A La atom occupying a Hf lattice site adjacent to a Nb atom occupying a Hf lattice site (La(Hf)–Nb(Hf)) in monoclinic hafnia (charge +2, spin 1, about C1 symmetry, nucleus: O with 3 Hf at 2.13 to 2.16 Å, 1 O at 2.36 Å and 1 La at 2.37 Å, 2.36 Å from the atom with the most spin) was studied in r2SCAN on HSE06 geometries (remark: the sign means little, as η is near 1), where its electric quadrupole interaction constant eQV_zz/h of O-17 equals -0.52 MHz.